{"compound": "cubic Mg₃N₂ (trimagnesium dinitride)", "space_group": "Pn3̄m", "method": "r2SCAN", "bulk modulus B0 [GPa]": 113}
{"compound": "Ba2AgO3", "space_group": "Immm", "method": "r2SCANh", "cell volume per atom [Å³/atom]": 18}